Simulation summary

r²SCAN gives Pd_{Zr} in monoclinic ZrO2 (P2_1/c) (spin state with total moment 0 μB for defect charge -2 and 1 μB for defect charge -3) a mass-weighted displacement ΔQ between the charge states (-2/-3) of 1.75 amu^½ Å and a largest displacement of an atom between the charge states (-2/-3) of 0.19 Å.

HSE06 predicts that C_{i} in 3C-SiC (spin state with total moment 1 μB for defect charge +1 and 2 μB for defect charge 0) (remark: the spin is unsure) has a mass-weighted displacement ΔQ between the charge states (+1/0) of 1.00 amu^½ Å and a largest displacement of an atom between the charge states (+1/0) of 0.07 Å.

HISS predicts that the Sc_{Al}-V_{Al} complex in wurtzite AlN (P6_3mc) (N↑ − N↓ equivalent to 1 μB at q = -2 and 0 μB at q = -3, higher-lying local minimum at q = -2) has a mass-weighted displacement ΔQ between the charge states (-2/-3) of 1.58 amu^½ Å and a largest displacement of an atom between the charge states (-2/-3) of 0.19 Å.

HSE06 predicts that the N_{O}-H_{i} complex in bixbyite In2O3 (N↑ − N↓ equivalent to 0 μB at q = +2 and 1 μB at q = +1, higher-lying local minimum at q = +2) (remark: one charge is never the lowest (negative U)) has a mass-weighted displacement ΔQ between the charge states (+2/+1) of 5.66 amu^½ Å and a largest displacement of an atom between the charge states (+2/+1) of 0.86 Å.

HSE06 gives C on Al's site in α-Al2O3 (R-3c) (net spin 1 μB at charge +2 and 0 μB at charge +1) a mass-weighted displacement ΔQ between the charge states (+2/+1) of 1.57 amu^½ Å and a largest displacement of an atom between the charge states (+2/+1) of 0.15 Å.

HSE06+D3(BJ) gives an O vacancy near the interface of amorphous SiO2 on monolayer MoS2 (5.1 Å into the amorphous SiO2 from interface 1, at a site bonded to 2 Si) (remark: one site in one model; one charge is only metastable; this method missed its lab check; includes rebonding) a mass-weighted displacement ΔQ between the charge states (+1/0) of 8.6 amu^½ Å.

DD-r2SCAN predicts that Al on Ga's site next to interstitial O in InGaZnO4 (P2/m) (with its cations ordered, net spin 0 μB at charge +2 and 1 μB at charge +1) has a mass-weighted displacement ΔQ between the charge states (+2/+1) of 9.02 amu^½ Å and a largest displacement of an atom between the charge states (+2/+1) of 0.90 Å.

r²SCAN predicts that the Al_{Si}-Cr_{i} complex in diamond cubic Si (spin state with total moment 4 μB for defect charge +1 and 5 μB for defect charge 0) has a mass-weighted displacement ΔQ between the charge states (+1/0) of 0.90 amu^½ Å and a largest displacement of an atom between the charge states (+1/0) of 0.06 Å.

DD-r2SCAN gives C on O's site next to interstitial Cu in α-quartz SiO2 (P3221) (net spin 1 μB at charge 0 and 0 μB at charge -1, in a metastable form at charge 0) a mass-weighted displacement ΔQ between the charge states (0/-1) of 8.30 amu^½ Å and a largest displacement of an atom between the charge states (0/-1) of 0.82 Å.

HISS gives Si on Hf's site next to a vacancy of O in HfZrO4 (Pc) (on the O site with 2 Hf + 1 Zr neighbours at a mean 2.11 Å, net spin 0 μB at charge +2 and 1 μB at charge +1) (remark: one charge is never the lowest (negative U)) a mass-weighted displacement ΔQ between the charge states (+2/+1) of 3.75 amu^½ Å and a largest displacement of an atom between the charge states (+2/+1) of 0.30 Å.

DD-r2SCAN gives the Y_{Hf}-H_{i} complex in monoclinic HfO2 (spin state with total moment 1 μB for defect charge +1 and 0 μB for defect charge 0) a mass-weighted displacement ΔQ between the charge states (+1/0) of 3.55 amu^½ Å and a largest displacement of an atom between the charge states (+1/0) of 0.18 Å.

HISS predicts that interstitial Ta in wurtzite GaN (P63mc) (net spin 0 μB at charge +3 and 1 μB at charge +2) (remark: the same atoms are lower as another defect) has a mass-weighted displacement ΔQ between the charge states (+3/+2) of 5.31 amu^½ Å and a largest displacement of an atom between the charge states (+3/+2) of 0.36 Å.